hexagonal gallium nitride, complex of interstitial F and N-site O, +1 charge state, S = 1/2, symmetry close to C1 / PBEsol on HSE06 geometries (remark: this charge is never the stable one) / net spin on all the F atoms: 0.07 electrons / net spin on all the Ga atoms: 0.01 electrons / net spin on all the N atoms: 0.92 electrons / net spin on all the O atoms: 0.00 electrons
c-indium oxide, complex of interstitial F and O-site F, +1 charge state, S = 1/2, symmetry close to C1 / r²SCAN on HSE06 geometries / net spin on all the F atoms: 0.03 electrons / net spin on all the In atoms: -0.02 electrons / net spin on all the O atoms: 0.99 electrons
α-quartz silica, complex of interstitial F and Si-site Sn, 0 charge state, S = 1/2, symmetry close to C1 / PBEsol on HSE06 geometries (remark: HSE06, which gave the structure, may spread the hole too far) / net spin on all the F atoms: 0.29 electrons / net spin on all the O atoms: 0.71 electrons / net spin on all the Si atoms: 0.00 electrons / net spin on all the Sn atoms: -0.01 electrons
A-lanthanum oxide, O-site F, q = 0, S = 1/2, O site with 6 La neighbors at an average distance of 2.73 Å, approximately C_3v symmetry / HSE (remark: this charge is never the stable one; the defect's images may have set the spin's place) / net spin on all the F atoms: 0.02 electrons / net spin on all the La atoms: 0.50 electrons / net spin on all the O atoms: 0.48 electrons
InGaZnO4 (space group P2/m), interstitial F next to interstitial H, Ga and Zn ordered in rows, charge +1, spin 1/2, about C1 symmetry / PBEsol on HSE06 geometries (remark: a lower, rearranged state exists) / net spin on all the F atoms: 0.02 electrons / net spin on all the Ga atoms: -0.01 electrons / net spin on all the H atoms: 0.00 electrons / net spin on all the In atoms: 0.00 electrons / net spin on all the O atoms: 0.95 electrons / net spin on all the Zn atoms: 0.05 electrons
monoclinic HfO2 (space group P21/c), F on O's site next to interstitial F, charge +1, spin 1/2, on the O site with 3 Hf at a mean 2.08 Å, about C1 symmetry / PBEsol on HSE06 geometries (remark: a lower, rearranged state exists) / net spin on all the F atoms: 0.09 electrons / net spin on all the Hf atoms: -0.01 electrons / net spin on all the O atoms: 0.92 electrons
zinc-blende Si0.5Ge0.5 (space group F-43m, No. 216), complex of interstitial F and a Ge vacancy, spin-1/2 center in the ordered alloy, -2 charge state, symmetry close to Cs / r²SCAN on HSE06 geometries / net spin on all the F atoms: 0.02 electrons / net spin on all the Ge atoms: 0.61 electrons / net spin on all the Si atoms: 0.37 electrons
monoclinic zirconia (space group P21/c, No. 14), complex of interstitial H and O-site F, charge state +1, total spin 1/2, O site with CN = 3 (avg. O–Zr 2.09 Å), point group ≈ C1 / PBEsol on HSE06 geometries (remark: this charge is never the stable one) / net spin on all the F atoms: 0.01 electrons / net spin on all the H atoms: 0.01 electrons / net spin on all the O atoms: 0.32 electrons / net spin on all the Zr atoms: 0.66 electrons